Simulation summary

Calculations on a neutral vacant Y site (site 1 of 2) in Y3GeTe2 [Immm] (pure-element reservoirs, 30-atom supercell) with r2SCAN meta-GGA yield a defect formation enthalpy ΔHf of 2.4 eV.
Calculations on a neutral vacant As site (8-fold site) in NaBe4As3 [R-3m] (pure-element reservoirs, 32-atom supercell) with MACE-MPA-0 (machine-learned potential) yield a defect formation enthalpy ΔHf of 1.6 eV.
With PET-OMat-S (machine-learned potential), we obtain for a neutral vacant Al site (site 1 of 4) in In3Al4P2As5 [Cm] (pure-element reservoirs, 42-atom supercell) a defect formation enthalpy ΔHf of 4.0 eV.
With r2SCAN+rVV10, we obtain for a neutral S-on-Se antisite defect (site 3 of 7) in HfSn4S3Se7 [P3m1] (pure-element reservoirs, 45-atom supercell) a defect formation enthalpy ΔHf of -0.3 eV.
With r2SCAN meta-GGA, we obtain for a neutral Pd-on-Nb antisite defect (8-fold site) in Nb8Pd [I4/mmm] (27-atom supercell, Pd-rich conditions) a defect formation enthalpy ΔHf of -0.2 eV.
Calculations on a neutral Na vacancy (site 2 of 2) in RbK3Na2As2 [P3m1] (32-atom cell, from the pure elements) with PET-OMat-S (machine-learned potential) yield a defect formation enthalpy ΔHf of 1.0 eV.
Calculations on a neutral vacant Cu site (site 5 of 5) in Pt2NiAgCu8 [P2/m] (pure-element reservoirs, 24-atom supercell) with HSE06 hybrid DFT (remark: doubtful: it includes the strain energy of another functional's geometry) yield a defect formation enthalpy ΔHf of 1.4 eV.
Calculations on a neutral Cs vacancy (next to 4 F and 2 H) in Cs5HF4 [I4/m] (30-atom cell, from the pure elements) with HSE06 hybrid DFT (remark: doubtful: it includes the strain energy of another functional's geometry) yield a defect formation enthalpy ΔHf of 3.2 eV.
Calculations on neutral interstitial Ca in Ca4Cu [Pm-3m] (40-atom supercell, Cu-rich conditions) with DFT (PBEsol) (remark: doubtful: the cells may differ in a second way, such as a distortion that only some of them made, so their differences needn't come from the stated change) yield a defect formation enthalpy ΔHf of 0.4 eV.
Calculations on neutral interstitial Ge in Sr2Cu4GeP3 [P-4m2] (pure-element reservoirs, 40-atom supercell) with PET-OMat-S (machine-learned potential) yield a defect formation enthalpy ΔHf of 2.9 eV.
Calculations on a neutral As vacancy (next to 2 Ca, 1 Hf and 3 Y) in CaY2HfAs4 [P2/m] (32-atom cell, from the pure elements) with MS-B86bl (remark: doubtful: it includes the strain energy of another functional's geometry) yield a defect formation enthalpy ΔHf of 2.5 eV.
With r2SCAN meta-GGA, we obtain for a neutral Hf-on-Cu antisite defect in KCuHfS3 [Cmcm] (pure-element reservoirs, 36-atom supercell) a defect formation enthalpy ΔHf of 0.8 eV.
With r2SCAN meta-GGA, we obtain for a neutral vacant As site in cubic AlAs (54-atom supercell, As-rich conditions) (remark: doubtful) a defect formation enthalpy ΔHf of 4.5 eV.
With MACE-MPA-0 (machine-learned potential), we obtain for a neutral Au-on-Pd antisite in Pd2Au5Zn [Pbam] (32-atom cell, from the pure elements) a defect formation enthalpy ΔHf of 0.4 eV.
With optB88-vdW, we obtain for a neutral vacant Ir site in Ti2IrGe2 [P4/mnc] (pure-element reservoirs, 40-atom supercell) (remark: doubtful: it includes the strain energy of another functional's geometry) a defect formation enthalpy ΔHf of 1.7 eV.
With mBEEF, we obtain for a neutral vacant Sb site (site 2 of 6) in ordered In0.875Ga0.125Sb [Pmm2] (pure-element reservoirs, 32-atom supercell) (remark: doubtful: it includes the strain energy of another functional's geometry) a defect formation enthalpy ΔHf of 2.5 eV.
Calculations on a neutral O interstitial in TiNb2Al9 [Fmmm] (pure-element reservoirs, 36-atom supercell) with HSE06 hybrid DFT (remark: doubtful: it includes the strain energy of another functional's geometry) yield a defect formation enthalpy ΔHf of -1.8 eV.
With r2SCAN+SOC, we obtain for a neutral vacant Ba site (3-fold site) in Ba2ZnAsSb [P2_1/m] (pure-element reservoirs, 30-atom supercell) (remark: doubtful: it includes the strain energy of another functional's geometry) a defect formation enthalpy ΔHf of 4.9 eV.
With DFT (PBEsol), we obtain for a neutral Te vacancy (site 2 of 3) in MgSn4Te5 [C2/m] (30-atom cell, from the pure elements) a defect formation enthalpy ΔHf of 2.0 eV.
With HSE06 hybrid DFT, we obtain for a neutral vacant In site (site 2 of 4) in Au5Ag3In6Sn2 [Pmm2] (pure-element reservoirs, 32-atom supercell) (remark: doubtful: it includes the strain energy of another functional's geometry) a defect formation enthalpy ΔHf of 0.9 eV.
Calculations on a neutral Ru-on-Mg antisite defect in MgTaRuCo [F-43m] (pure-element reservoirs, 32-atom supercell) with TM (remark: doubtful: it includes the strain energy of another functional's geometry) yield a defect formation enthalpy ΔHf of 1.5 eV.
Calculations on a neutral Al vacancy (site 1 of 3) in Sc4Al3N7 [Cm] (42-atom cell, from the pure elements) with DFT (PBEsol) (remark: doubtful) yield a defect formation enthalpy ΔHf of 7.8 eV.
Calculations on a neutral Ca-on-Sn antisite defect (next to 8 Ca and 2 Sn) in Ca4MgSn3 [C2/c] (pure-element reservoirs, 32-atom supercell) with PET-OMAD-S (machine-learned potential) yield a defect formation enthalpy ΔHf of 2.0 eV.
With DFT (PBEsol), we obtain for a neutral S vacancy (site 2 of 4) in Zn2SSe [Pm] (32-atom cell, from the pure elements) a defect formation enthalpy ΔHf of 3.6 eV.